Simulation summary

According to r2SCAN+rVV10, polar orthorhombic (Pca21) HfO2 with Sr on 6.25% of the cation sites and Ta on 12.5% of the cation sites (fully relaxed Hf26Ta4Sr2O64 supercell, one special quasi-random structure) has a mean Born effective charge on Ta atoms of 6.18 e, a mean Born effective charge on Hf atoms of 5.24 e, a mean Born effective charge on Sr atoms of 2.64 e and a mean Born effective charge on O atoms of -2.60 e.
According to r2SCAN+rVV10, polar orthorhombic (Pca21) HfO2 with Ca on 3.12% of the cation sites and Ta on 6.25% of the cation sites (fully relaxed Hf29Ta2CaO64 supercell, one special quasi-random structure) has a mean Born effective charge on Ta atoms of 6.19 e, a mean Born effective charge on Hf atoms of 5.22 e, a mean Born effective charge on Ca atoms of 2.57 e and a mean Born effective charge on O atoms of -2.60 e.
At the r2SCAN+rVV10 level, polar orthorhombic (Pca21) Hf0.5Zr0.5O2 with Ca on 3.12% of the cation sites and Ta on 6.25% of the cation sites (stress-free, one quasi-random Zr15Hf14Ta2CaO64 cell) shows a mean Born effective charge on Ta atoms of 6.24 e, a mean Born effective charge on Hf atoms of 5.26 e, a mean Born effective charge on Zr atoms of 5.33 e, a mean Born effective charge on Ca atoms of 2.58 e and a mean Born effective charge on O atoms of -2.64 e.